First-principles data

Q: What does PBE with independent particles and HSE06's gap, at long wavelengths give for KGaS2 in I-42d (gap: HSE06, wavelength: 1064, thickness: 500)?
A: The static refractive index in the independent-particle approximation is 2.12 and the static birefringence Δn (IPA) is 0.108.

Task: estimate the r2SCAN+rVV10 with independent particles and r2SCAN+rVV10's gap, at long wavelengths result for RbLiPb2Te3 in R3m (gap: own, wavelength: 589, thickness: 500).
Answer: static refractive index in the independent-particle approximation 3.28 and static birefringence Δn (IPA) 0.240

Q: What does r2SCAN with independent particles and HSE06's gap, at long wavelengths give for K2SnI4 in C2/m (gap: HSE06, wavelength: 589, thickness: 500)?
A: The static refractive index in the independent-particle approximation is 1.93 and the static birefringence Δn (IPA) is 0.059.

Q: What does r2SCAN with independent particles and r2SCAN's gap, at long wavelengths give for CsLuF4 in P21/c (gap: own, wavelength: 589, thickness: 500)?
A: The static refractive index in the independent-particle approximation is 1.52 and the static birefringence Δn (IPA) is 0.016.

Task: estimate the r2SCAN with independent particles and HSE06's gap, at long wavelengths result for Rb3BN2 in R-3c (gap: HSE06, wavelength: 589, thickness: 500).
Answer: static refractive index in the independent-particle approximation 1.84 and static birefringence Δn (IPA) 0.125

Q: What does r2SCAN+rVV10 with independent particles and r2SCAN+rVV10's gap, at long wavelengths give for LiGeSbTe3 in Cc (gap: own, wavelength: 589, thickness: 500)?
A: The static refractive index in the independent-particle approximation is 5.51 and the static birefringence Δn (IPA) is 2.138.

Q: What does r2SCAN with independent particles and r2SCAN's gap, at long wavelengths give for LiCa2NS in P4/mmm (gap: own, wavelength: 589, thickness: 500)?
A: The static refractive index in the independent-particle approximation is 2.34 and the static birefringence Δn (IPA) is 0.199.

Task: estimate the r2SCAN+rVV10 with independent particles and r2SCAN+rVV10's gap, at long wavelengths result for K4HfTe3Cl2 in Cmcm (gap: own, wavelength: 589, thickness: 500).
Answer: static refractive index in the independent-particle approximation 2.60 and static birefringence Δn (IPA) 0.983

Q: What does r2SCAN with independent particles and HSE06's gap, at long wavelengths give for K2Te3 (potassium tritelluride) in C2/c (gap: HSE06, wavelength: 589, thickness: 500)?
A: The static refractive index in the independent-particle approximation is 2.80 and the static birefringence Δn (IPA) is 1.436.

Task: estimate the r2SCAN with independent particles and HSE06's gap, at long wavelengths result for brannerite-type cadmium metavanadate in C2/m (gap: HSE06, wavelength: 589, thickness: 500).
Answer: static refractive index in the independent-particle approximation 2.31 and static birefringence Δn (IPA) 0.233

Task: estimate the r2SCAN with independent particles and HSE06's gap, at long wavelengths result for β-B2O3 in Cmc21 (gap: HSE06, wavelength: 589, thickness: 500).
Answer: static refractive index in the independent-particle approximation 1.66 and static birefringence Δn (IPA) 0.019
When B2O3 (amorphous, vitreous) is measured, the refractive index is 1.463 (287.6 K). When B2O3 (hexagonal, P3121) is measured, the size of the birefringence is 0.033.

Task: estimate the r2SCAN with independent particles and G0W0's gap, at long wavelengths result for LiB6C in Amm2 (gap: G0W0, wavelength: 1550, thickness: 500).
Answer: static refractive index in the independent-particle approximation 2.57 and static birefringence Δn (IPA) 0.318

Task: estimate the r2SCAN+rVV10 with independent particles and G0W0's gap, at long wavelengths result for ordered Cs0.5K2Li0.5Sb in P6_3/mmc (gap: G0W0, wavelength: 589, thickness: 50).
Answer: static refractive index in the independent-particle approximation 2.33 and static birefringence Δn (IPA) 0.117

Q: What does r2SCAN+rVV10 with independent particles and HSE06's gap, at long wavelengths give for ordered MoSe1.5S0.5 in P3m1 (gap: HSE06, wavelength: 589, thickness: 500)?
A: The static refractive index in the independent-particle approximation is 3.59 and the static birefringence Δn (IPA) is 0.769.

Q: What does r2SCAN with independent particles and HSE06's gap, at long wavelengths give for InGaTeO6 in P312 (gap: HSE06, wavelength: 1064, thickness: 500)?
A: The static refractive index in the independent-particle approximation is 1.97 and the static birefringence Δn (IPA) is 0.050.

Q: What does r2SCAN with independent particles and HSE06's gap, at long wavelengths give for AgNbMoO6 in P-42_1m (gap: HSE06, wavelength: 589, thickness: 500)?
A: The static refractive index in the independent-particle approximation is 2.39 and the static birefringence Δn (IPA) is 0.065.

Q: What does r2SCAN with independent particles and HSE06's gap, at long wavelengths give for MgBeSi2C3 in P6_3/mmc (gap: HSE06, wavelength: 589, thickness: 500)?
A: The static refractive index in the independent-particle approximation is 2.62 and the static birefringence Δn (IPA) is 0.337.

Task: estimate the r2SCAN+rVV10 with independent particles and HSE06's gap, at long wavelengths result for Ba(N3)Cl in P21/m (gap: HSE06, wavelength: 589, thickness: 500).
Answer: static refractive index in the independent-particle approximation 1.87 and static birefringence Δn (IPA) 0.543

Task: estimate the r2SCAN+D4 with independent particles and HSE06's gap, at long wavelengths result for YSeCl in Pmmn (gap: HSE06, wavelength: 589, thickness: 500).
Answer: static refractive index in the independent-particle approximation 2.15 and static birefringence Δn (IPA) 0.240

Q: What does r2SCAN+rVV10 with independent particles and HSE06's gap, at long wavelengths give for SiP2OF2 in P1 (gap: HSE06, wavelength: 589, thickness: 500)?
A: The static refractive index in the independent-particle approximation is 2.20 and the static birefringence Δn (IPA) is 0.594.

Task: estimate the r2SCAN+rVV10 with independent particles and HSE06's gap, at long wavelengths result for K2ZrS3 in Cmc2_1 (gap: HSE06, wavelength: 589, thickness: 500).
Answer: static refractive index in the independent-particle approximation 2.10 and static birefringence Δn (IPA) 0.140

Task: estimate the r2SCAN with independent particles and HSE06's gap, at long wavelengths result for RbBe2F5 in C2 (gap: HSE06, wavelength: 589, thickness: 500).
Answer: static refractive index in the independent-particle approximation 1.33 and static birefringence Δn (IPA) 0.005
Measurements on RbBe2F5 (phase not stated) find a refractive index of 1.332 (mean index).

Q: What does r2SCAN+rVV10 with independent particles and G0W0's gap, at long wavelengths give for Zn4SbPI2 in I-4 (gap: G0W0, wavelength: 1550, thickness: 500)?
A: The static refractive index in the independent-particle approximation is 2.58 and the static birefringence Δn (IPA) is 0.023.

Q: What does r2SCAN+rVV10 with independent particles and HSE06's gap, at long wavelengths give for CuI7 in P1 (gap: HSE06, wavelength: 589, thickness: 500)?
A: The static refractive index in the independent-particle approximation is 3.17 and the static birefringence Δn (IPA) is 2.318.